Calculated properties

## a-SiO₂ (4.1 OH/nm²), tetrakis(ethylmethylamido)hafnium adsorbed on a full inhibitor layer of butylphosphonic acid (bound by BuPO3H2 + OH* → PC4H10O3* + H2O; 3.4 per nm²), less one molecule per cell,, in-plane cell area 1.45 nm², pressure of the gas 10 Pa
transition-state theory on r²SCAN+rVV10 results
remark: not checked against measurements; one patch of a glass that a learned potential made; the slab has a lower form; with estimated vibrations
log10 of the equilibrium fractional coverage by the intact molecule, ignoring reactions (250 °C): -6.3

## clean (0001) surface of ruthenium, tetrakis(tert-butoxo)hafnium adsorbed, in-plane cell area 1.57 nm², pressure of the gas 10 Pa
transition-state theory on r²SCAN+rVV10 results
log10 of the equilibrium fractional coverage by the intact molecule, ignoring reactions (250 °C): 0.0

## pristine (100) surface of TiN, bis(tert-butylimido)bis(dimethylamido)molybdenum adsorbed on a full inhibitor layer of aniline (bound by aniline → C6H6N* + ½ H2; 4.5 per nm²), less one molecule per cell,, in-plane cell area 1.78 nm², pressure of the gas 10 Pa
transition-state theory on rev-vdW-DF2//r²SCAN+rVV10 results
remark: not checked against measurements; with estimated vibrations
log10 of the equilibrium fractional coverage by the intact molecule, ignoring reactions (250 °C): -10.6

## amorphous HfO2 with 6.7 OH per nm², HfCl4 adsorbed on a full inhibitor layer of bis(dimethylamino)dimethylsilane (bound by SiMe2(NMe2)2 + H* → SiC4H12N* + C2H7N; 1.7 per nm²), 1.19 nm² cell, gas at 10 Pa
transition-state theory on r²SCAN+rVV10 results
remark: not checked against measurements; one patch of a glass that a learned potential made; with estimated vibrations
log10 of the equilibrium fractional coverage by the intact molecule, ignoring reactions (250 °C): 0.0

## bare Mo(110), MoO2Br2 adsorbed on a full inhibitor layer of (dimethylamino)trimethylsilane (bound by SiMe3(NMe2) → SiC5H14N* + ½ H2; 2.0 per nm²), less one molecule per cell,, 1.54 nm² cell, gas at 10 Pa
transition-state theory on r²SCAN+rVV10 results
remark: not checked against measurements; with estimated vibrations
log10 of the equilibrium fractional coverage by the intact molecule, ignoring reactions (400 °C): 0.0

## amorphous Al2O3 with 7.2 OH per nm², MoOCl4 adsorbed on a full inhibitor layer of butylphosphonic acid (bound by BuPO3H2 + OH* → PC4H10O3* + H2O; 5.4 per nm²), 1.11 nm² cell, gas at 10 Pa
transition-state theory on r²SCAN+rVV10 results
remark: not checked against measurements; one patch of a glass that a learned potential made; the reference layer relaxed to a lower form; the slab has a lower form; with estimated vibrations
log10 of the equilibrium fractional coverage by the intact molecule, ignoring reactions (400 °C): -10.0

## clean (110) surface of tungsten, bis(cyclopentadienyl)dimethylhafnium adsorbed on a full inhibitor layer of butylphosphonic acid (bound by BuPO3H2 → PC4H10O3* + ½ H2; 5.4 per nm²), in-plane cell area 1.48 nm², pressure of the gas 10 Pa
transition-state theory on r²SCAN+rVV10 results
remark: not checked against measurements; with estimated vibrations
log10 of the equilibrium fractional coverage by the intact molecule, ignoring reactions (250 °C): -8.9

## a-Si₃N₄ surface bearing 4.3 NH₂ groups and 4.3 NH groups per nm², RuO4 adsorbed on a full inhibitor layer of acetic acid (bound by AcOH + NH2* → C2H3O2* + NH3; 4.3 per nm²), in-plane cell area 1.16 nm², pressure of the gas 10 Pa
transition-state theory on HSE06-D3(BJ)//r²SCAN+rVV10 results
remark: not checked against measurements; one patch of a glass that a learned potential made; the slab has a lower form; with estimated vibrations
log10 of the equilibrium fractional coverage by the intact molecule, ignoring reactions (250 °C): -5.9

## clean (0001) surface of cobalt, bis(ethylcyclopentadienyl)ruthenium adsorbed on a full inhibitor layer of butanethiol (bound by BuSH → C4H9S* + ½ H2; 6.1 per nm²), less one molecule per cell,, in-plane cell area 1.47 nm², pressure of the gas 10 Pa
transition-state theory on optB88-vdW//r²SCAN+rVV10 results
remark: not checked against measurements; with estimated vibrations
log10 of the equilibrium fractional coverage by the intact molecule, ignoring reactions (250 °C): -8.0

## clean (111) surface of copper, tricarbonyl(trimethylenemethane)ruthenium adsorbed on a full inhibitor layer of ethanol (bound by EtOH → C2H5O* + ½ H2; 4.7 per nm²), in-plane cell area 1.48 nm², pressure of the gas 10 Pa
transition-state theory on optB88-vdW//r²SCAN+rVV10 results
remark: not checked against measurements; with estimated vibrations
log10 of the equilibrium fractional coverage by the intact molecule, ignoring reactions (250 °C): -9.8

## a-TiO₂ (4.1 OH/nm²), butanethiol adsorbed, in-plane cell area 1.46 nm², pressure of the gas 10 Pa
transition-state theory on optB88-vdW//r²SCAN+rVV10 results
remark: not checked against measurements; one patch of a glass that a learned potential made
log10 of the equilibrium fractional coverage by the intact molecule, ignoring reactions (250 °C): -2.5